First-principles data

Within hybrid DFT (HSE06), a H interstitial (H_i) in cubic yttrium(III) oxide (charge 0, spin 1/2, about C3 symmetry, nucleus: Y with 6 O at 2.27 to 2.29 Å, 4.38 Å from the atom with the most spin, mean of 3 alike) (remark: this charge is never the stable one; the isotropic part lacks core polarization) is found to have a smallest-magnitude principal component of A(⁸⁹Y) of -2.35 MHz, an intermediate-magnitude principal value of the ⁸⁹Y hyperfine tensor of -2.37 MHz and an yttrium-89 principal hyperfine coupling of greatest magnitude of -3.67 MHz.